First-principles data

| Crystal | System | Theory | Remark | Core-level C 1s binding energy (from the vacuum level of the adsorbate-free surface, calibrated to one measured line) [eV] |
|---|---|---|---|---|
| bare AlN(10-10) surface | C atom (in C2H5S; bonded to 2 H, C and S) of reacted EtSH (split into C2H5S (on Al) and H (on N)), adsorbed at a surface density of 1.08 × 10¹⁴ per cm² | r2SCAN ΔSCF on r2SCAN+rVV10 geometries | its lab check passed, but had no case like this; other products may be lower | 289.84 |